Simulation summary

With r2SCAN ΔSCF, we obtain for a Ta atom (bonded to 1 H at 1.75 Å and 5 N at 2.13 to 2.34 Å; bonded to the added H; 4.5 Å into the electrode from the electrode's other outer plane) at interstitial H (3.2 Å into the electrode from the electrode's outer plane) in a stack of TaN(001)–amorphous HfO2–TaN(001) junction with O added at an areal density of 4.8 nm⁻² (remark: atoms' shifts narrowly missed their lab check; one small model of the interface; the stack has a lower, rebuilt form) a Ta 4f XPS binding energy difference (solid vs. Fermi level minus gas-phase TaF5 vs. vacuum level) of -11.97 eV and a Ta 4f binding energy shift with respect to the average peak position within the electrode without the defect of -0.11 eV.
Calculations on a Ta atom (bonded to 1 O at 2.08 Å, 5 N at 2.13 to 2.36 Å and 1 F at 2.18 Å; bonded to the added F; in the electrode's outer plane) at interstitial F (2.0 Å into the amorphous Al2O3 from the electrode's outer plane) in a stack of TaN(001)–amorphous Al2O3–TaN(001) junction with O added at an areal density of 4.8 nm⁻² with r2SCAN ΔSCF (remark: atoms' shifts narrowly missed their lab check; one small model of the interface; the stack has a lower, rebuilt form) yield a Ta 4f XPS binding energy difference (solid vs. Fermi level minus gas-phase TaF5 vs. vacuum level) of -11.19 eV and a Ta 4f binding energy shift with respect to the average peak position within the electrode without the defect of 0.55 eV.